Computed values

Formula; Symmetry; System; Method; Remark; net spin magnetization summed over all N sites [electrons]; net spin magnetization summed over all P sites [electrons]; net spin magnetization summed over all Si sites [electrons]
beta-silicon nitride; #176; P_N, +1 charge state, spin-1/2, at the N site with 3 Si neighbors at an average distance of 1.73 Å, near-C_3h symmetry; r²SCAN on HSE06 geometries; this charge is never the stable one; 0.34; 0.63; 0.03